{"formula": "Ba2In2O5", "sg": "Ima2", "case": "+2% biaxial strain in the (001) plane", "xc": "MS-B86bl", "strain energy [meV/atom]": 6.619, "mean in-plane stress (negative in compression) [GPa]": 3.235}
{"formula": "orthorhombic TiO2", "sg": "#33", "case": "-2% axial strain in the [010] direction", "xc": "LDA+U", "strain energy [meV/atom]": 0.901, "uniaxial tensile stress (negative in compression) [GPa]": -0.582}
{"formula": "Rb2AgRhH6", "sg": "P-3m1", "case": "-1.5% biaxial strain in the (0001) plane", "xc": "PET-MAD-S 1.6 (machine-learned potential)", "strain energy [meV/atom]": 1.199, "mean in-plane stress (negative in compression) [GPa]": -0.804}
{"formula": "tetragonal Zn3S2Se", "sg": "#119", "case": "-1.5% equibiaxial strain in (100), other strain components zero", "xc": "PET-OMat-S (machine-learned potential)", "strain energy [meV/atom]": 4.708, "mean in-plane stress (negative in compression) [GPa]": -2.454}
{"formula": "LiScPtSn", "sg": "F-43m", "case": "+2% biaxial strain in the (001) plane", "xc": "DFT (r2SCAN)", "strain energy [meV/atom]": 6.047, "mean in-plane stress (negative in compression) [GPa]": 2.937}
{"formula": "AlGa2NAs2", "sg": "Imm2", "case": "+0.75% uniaxial strain along [100]", "xc": "SevenNet-l3i5 (machine-learned potential)", "strain energy [meV/atom]": 0.247, "uniaxial tensile stress (negative in compression) [GPa]": 0.569}
{"formula": "BaMgZrSe4", "sg": "P4/nbm", "case": "+0.8% biaxial strain in the (001) plane", "xc": "PET-OMat-S (machine-learned potential)", "strain energy [meV/atom]": 0.605, "mean in-plane stress (negative in compression) [GPa]": 0.359}
{"formula": "hexagonal CaZnOS", "sg": "#186", "case": "+1.5% uniaxial deformation along [11-20], cell otherwise fixed", "xc": "r²SCAN+D3(BJ)", "strain energy [meV/atom]": 1.675, "uniaxial tensile stress (negative in compression) [GPa]": 2.075}
{"formula": "tetragonal CaFe2Si2", "sg": "#139", "case": "-1% axial strain in the [100] direction", "xc": "HSE12", "remark": "doubtful", "strain energy [meV/atom]": 0.689, "uniaxial tensile stress (negative in compression) [GPa]": -1.291}
{"formula": "ZrO2", "sg": "P42/nmc", "case": "+3% uniaxial strain along [100]", "xc": "TM", "strain energy [meV/atom]": 6.801, "uniaxial tensile stress (negative in compression) [GPa]": 6.464}
{"formula": "tetragonal Cu2CdTiS4", "sg": "#121", "case": "-1.5% uniaxial deformation along [100], cell otherwise fixed", "xc": "DFT (r2SCAN)", "strain energy [meV/atom]": 1.408, "uniaxial tensile stress (negative in compression) [GPa]": -1.508}
{"formula": "beta-Ga2Se3", "sg": "Cc", "case": "-0.8% biaxial strain in the (001) plane", "xc": "DFT-LDA", "strain energy [meV/atom]": 0.914, "mean in-plane stress (negative in compression) [GPa]": -0.794}
{"formula": "tetragonal HfTiO4", "sg": "#109", "case": "+3.6% axial strain in the [001] direction", "xc": "DFT (r2SCAN)", "strain energy [meV/atom]": 17.24, "uniaxial tensile stress (negative in compression) [GPa]": 13.02}
{"formula": "clinosafflorite (CoAs2)", "case": "-1% axial strain in the [010] direction", "xc": "DFT (PBEsol)", "strain energy [meV/atom]": 1.587, "uniaxial tensile stress (negative in compression) [GPa]": -3.410}
{"formula": "orthorhombic Rh2CdHg3", "sg": "#65", "case": "-1.5% axial strain in the [010] direction", "xc": "PET-OMat-S (machine-learned potential)", "strain energy [meV/atom]": 0.830, "uniaxial tensile stress (negative in compression) [GPa]": -0.952}
{"formula": "corundum V2O3", "sg": "R-3c", "case": "+2% biaxial strain in the (11-20) plane, other dimensions held", "xc": "PET-OMat-S (machine-learned potential)", "remark": "doubtful: it relaxed to a cell whose proportions differ from the given one's by over 8%", "strain energy [meV/atom]": 10.74, "mean in-plane stress (negative in compression) [GPa]": 7.633}
{"formula": "wurtzite CdSe", "sg": "#186", "case": "biaxial ε∥ = -0.5%, (0001) plane", "xc": "optB86b-vdW", "strain energy [meV/atom]": 0.447, "mean in-plane stress (negative in compression) [GPa]": -0.378}
{"formula": "monoclinic Sr5MgO6", "sg": "#12", "case": "biaxial ε∥ = +2%, (100) plane", "xc": "DFT (r2SCAN)", "strain energy [meV/atom]": 7.530, "mean in-plane stress (negative in compression) [GPa]": 3.693}
{"formula": "rhombohedral Al4P2AsSb", "sg": "#160", "case": "biaxial ε∥ = -1.5%, (0001) plane", "xc": "DFT (r2SCAN)", "strain energy [meV/atom]": 5.673, "mean in-plane stress (negative in compression) [GPa]": -2.654}
{"formula": "tetragonal MgCdTe2", "sg": "#115", "case": "biaxial ε∥ = +2.4%, (001) plane", "xc": "DFT (PBEsol)", "strain energy [meV/atom]": 4.226, "mean in-plane stress (negative in compression) [GPa]": 0.830}
{"formula": "trigonal HfMo2O8", "sg": "#164", "case": "biaxial ε∥ = -1.2%, (0001) plane", "xc": "r²SCAN+D3(BJ)", "strain energy [meV/atom]": 1.749, "mean in-plane stress (negative in compression) [GPa]": -1.459}
{"formula": "monoclinic GeSi3", "sg": "#10", "case": "biaxial ε∥ = -0.5%, (010) plane", "xc": "DFT (PBEsol)", "strain energy [meV/atom]": 0.635, "mean in-plane stress (negative in compression) [GPa]": -0.988}
{"formula": "monoclinic MgV2O6", "sg": "#12", "case": "-3.6% uniaxial deformation along [100], cell otherwise fixed", "xc": "DFT (r2SCAN)", "remark": "doubtful: a label or description may not fit the structure that was computed", "strain energy [meV/atom]": 3.465, "uniaxial tensile stress (negative in compression) [GPa]": -2.499}
{"formula": "trigonal MgSc2GeO6", "sg": "#164", "case": "biaxial ε∥ = -1.6%, (0001) plane", "xc": "DFT (PBEsol)", "strain energy [meV/atom]": 3.416, "mean in-plane stress (negative in compression) [GPa]": -2.932}